DFT results

crystal & symmetry & functional & remark & alloy formation enthalpy from the I4/mmm parent compounds SrAg2Te2 and SrCu2Te2 [meV per atom] \\
\hline
Ag3CuSr2Te4 & C222 & revTPSS & doubtful: it includes the strain energy of another functional's geometry & 16.09 \\
AgCu3Sr2Te4 & C222 & r2SCAN0 & doubtful: it includes the strain energy of another functional's geometry & 16.13 \\